Computed values

r²SCAN run on CrFe15P64 [#5] finished: mass per unit volume = 4.20 g/cm3, decomposition energy ΔEd (compound minus competing phases) = 35 meV/atom, cohesion energy = 3.94 eV atom⁻¹
r²SCAN run on Ti3Tc [#71], (112) surface finished: surface formation energy = 2.29 J/m²
r2SCAN+rVV10 run on V2AlN [P63/mmc], (10-10) surface finished: work function Φ = 4.05 eV
r²SCAN run on CsNaSi2O5 [Pna21] finished: mass per unit volume = 3.43 g/cm3, decomposition energy ΔEd (compound minus competing phases) = -13 meV/atom, cohesion energy = 5.55 eV atom⁻¹
r²SCAN run on Mn3CoSi4 [#146], nonmagnetic calculation finished: V/N = 11.0 Å^3/atom
r2SCAN with spin-orbit coupling run on Cu3PSe2S2 [#31] finished: r2SCAN+SOC band gap = 0.82 eV
r²SCAN run on ZrPt2In7 [#139] finished: ΔEf = -0.48 eV atom⁻¹
r²SCAN run on Sc4CoNi2 [R-3m] finished: shear elastic modulus = 43 GPa, E-modulus = 111 GPa
the study of adsorption in HSE06 (starting from r2SCAN+rVV10's structures) run on Zn5Te4Se [I-4], (120) surface finished: O adsorption energy (HSE06) = 2.06 eV, S adsorption energy (HSE06) = 0.73 eV, HSE06 adsorption energy of O relative to that of S = 1.333 eV
r²SCAN run on B33 ZrNi [Cmcm], (010) surface finished: r2SCAN E_ads(NH3, molecular) = -1.03 eV
HSE run on Sm3GaO6 [#36] finished: mass per unit volume = 7.20 g/cm3, decomposition energy ΔEd (compound minus competing phases) = -13 meV/atom
r²SCAN run on Ru3Si [#123], (101) surface finished: surface formation energy = 2.56 J/m²
r²SCAN run on Pd2Ag [#139] finished: ΔEf = -0.04 eV atom⁻¹
r²SCAN run on cubic SrF2 [#225], nonmagnetic calculation finished: mass per unit volume = 4.30 g/cm3, cohesion energy = 5.42 eV atom⁻¹ [observed: SrF2 (Fm-3m): density = 4.24 g/cm³ (293 K), cohesive energy = 367.1 kcal/mol]
r²SCAN run on Na2AlRhO4 [#12] finished: V/N = 10.0 Å^3/atom
r²SCAN run on W2B [I4/mcm], (211) surface finished: surface formation energy = 3.29 J/m²